{"compound": "α-cristobalite SiO2(101) with a single-silanol density of 4.9 nm⁻²", "system": "reaction O-H* + B(OMe)3 → O-B(OMe)2* + MeOH (first ligand exchange), 1.63 nm² cell", "method": "RPBE//r2SCAN+rVV10", "remark": "r2SCAN+rVV10 missed its lab check on barriers", "energy barrier relative to the adsorbed reactants [eV]": 1.30, "ΔE‡ relative to separated reactants [eV]": 1.40, "reverse barrier from the adsorbed products [eV]": 0.99, "overall barrier Eb (biggest climb from any state to a downstream state, up to and including desorption) [eV]": 1.40}
{"compound": "slab of Si0.5Ge0.5(100) with OH and H bonded to the Si and Ge atoms of each dimer, respectively, on alternating sides of the row", "system": "etch step (*Ge)2(*GeH)Si(OH) + HF(g) + HF(g) → (*Ge)2SiF(OH) + *GeH2 + HF(g) (HF breaking the Si-Ge dimer bond, with a second HF as the proton's relay), at the Si that starts bonded to O at 1.66, Ge at 2.39, Ge at 2.39 and Ge at 2.46 Å, whose 2.46 Å bond breaks, 1.22 nm² cell", "method": "HSE06-D3(BJ)//r2SCAN+rVV10", "remark": "r2SCAN+rVV10 missed its lab check on barriers; a higher saddle may lie on the way; one random arrangement of the alloy", "activation barrier relative to the adsorbed reactants [eV]": 1.71, "E(TS) − E(separated reactants) [eV]": 0.42, "reverse barrier from the adsorbed products [eV]": 2.09}
{"compound": "fluorinated alpha-phase Al2O3(0001) carrying 5.1 on-top F and 5.1 bridging F per nm²", "system": "etch step *AlF2 + *O + HF(g) + HF(g) → *AlF2-F + *O-H + HF(g) (HF splitting its H-F bond over AlF2 and O, with a second HF as the proton's relay), 1.37 nm² cell", "method": "r2SCAN+rVV10", "remark": "not checked against measurements; a barrierless path may exist; a higher saddle may lie on the way; the molecule first splits at other atoms; the saddle covers only a later part of the step", "activation barrier relative to the adsorbed reactants [eV]": 0.66, "E(TS) − E(separated reactants) [eV]": -0.98}
{"compound": "Ge(111) surface with Cl termination", "system": "reaction BH3(g) + Cl* → BH2* + HCl(g) (exchange with a surface group; the two bonds swap partners) at a surface Ge atom, 1.25 nm² cell", "method": "RPBE//r2SCAN+rVV10", "remark": "not checked against measurements", "activation barrier relative to the adsorbed state [eV]": 1.81, "apparent activation energy (TS relative to the separated reactants) [eV]": 2.30, "reverse barrier from the adsorbed products [eV]": 2.06, "max(Ej − Ei) over all states i and later states j of the reaction path, including the desorbed state [eV]": 2.30}
{"compound": "β-Si3N4(0001) with 6.0 NH2 and 6.0 NH per nm²", "system": "etch step (*N)2(*NH)SiBr + HF(g) + H2O(g) → (*N)2SiBrF···*NH2 + H2O(g) (HF adding across the Si-N back bond (to *NH), with H2O as the proton's relay), 1.50 nm² cell", "method": "HSE06-D3(BJ)//r2SCAN+rVV10 with a ωB97M-V cluster correction", "remark": "r2SCAN+rVV10 missed its lab check on barriers; a proton is already shared or passed in the adsorbed state", "activation barrier relative to the adsorbed reactants [eV]": 1.88}
{"compound": "unpassivated, adsorbate-free Si(001) surface, 2×1", "system": "reaction AsH2C(CH3)3(g) → AsHC(CH3)3* + H* (dissociative adsorption) at neighbouring atoms of two dimers in one row (bare Si and bare Si), 2.36 nm² cell", "method": "rev-vdW-DF2//r2SCAN+rVV10", "remark": "r2SCAN+rVV10 missed its lab check on barriers; the path was followed in a higher electronic state", "activation barrier relative to the adsorbed state [eV]": 0.37}
{"compound": "hydroxylated m-HfO2(-111) (2.3 terminal OH, 2.3 bridging OH and 2.3 H2O per nm²)", "system": "reaction O-H* + Sn(NMe2)4 → O-Sn(NMe2)3* + HNMe2 (first ligand exchange), 1.31 nm² cell", "method": "HSE06-D3(BJ)//r2SCAN+rVV10", "remark": "r2SCAN+rVV10 missed its lab check on barriers; a barrierless path may exist", "activation barrier relative to the adsorbed state [eV]": 0.12, "apparent activation energy (TS relative to the separated reactants) [eV]": -1.31, "reverse barrier from the adsorbed products [eV]": 0.07}
{"compound": "non-crystalline SrTiO3", "system": "reaction Sr-O + NH3 → Sr-NH2 + H-O of one molecule with one Sr-O bond, at the bond with the lowest transition state found", "method": "r2SCAN+rVV10", "remark": "barely checked against measurements; a learned potential made the glass; probably about 0.2 eV too low, to judge by coupled cluster on molecules; the search is unsure in glasses with a metal; the attacked bond doesn't fully break", "ETS − E(lowest state of the molecule beside the bond) [eV]": 0.54}